Calculated properties

1. Sn2Cd3Se3Te2 [R3m]: PET-OMat-S (machine-learned potential) (remark: without LO-TO splitting) top zone-centre optical mode 161 cm^-1
2. intermetallic La3LuPt4Sn2 [Amm2]: PET-OMat-S (machine-learned potential) (remark: without LO-TO splitting) top zone-centre optical mode 150 cm^-1